DFT results

orthorhombic ZnMgGeO4 (space group Imma, No. 74) by DFT-r2SCAN => electron mass (along b) 0.29 m_e, electron mass (along c) 0.30 m_e, electron mass (along a) 0.32 m_e
triclinic C5H8O3S (space group P-1, No. 2) by r2SCAN+rVV10 => electron mass (at 26° from the normal to the ac plane) 3.6 m_e, electron mass (at 25° from a) 6.7 m_e, electron mass (at 19° from c) 10 m_e
trigonal Mg2BaRb3H9 (space group P-3m1, No. 164) by DFT-r2SCAN => electron mass (in the ab plane) 0.62 m_e, electron mass (along c) 0.64 m_e
monoclinic BaCs2I4 (space group C2/m, No. 12) by r2SCAN+rVV10 => electron mass (along b) 0.42 m_e, electron mass (at 8° from a) 0.53 m_e, electron mass (at 8° from the normal to the ab plane) 2.9 m_e
monoclinic RbGeVSe3 (space group P21/m, No. 11) by r2SCAN+rVV10 => electron mass (along b) 3.0 m_e, electron mass (at 16° from c) 5.8 m_e, electron mass (at 16° from the normal to the bc plane) 13 m_e
orthorhombic Np2K2O7 (space group Imma, No. 74) by DFT-r2SCAN => electron mass (along b) 2.5 m_e, electron mass (along a) 3.8 m_e, electron mass (along c) 5.3 m_e
C6H4CuN4O2 (space group P21/c) by r2SCAN+rVV10 => electron mass (at 10° from a) 27 m_e
monoclinic SnAgTeO6 (space group C2/c, No. 15) by DFT-r2SCAN => electron mass (at 11° from the normal to the bc plane) 1.8 m_e, electron mass (along b) 3.8 m_e, electron mass (at 11° from c) 8.2 m_e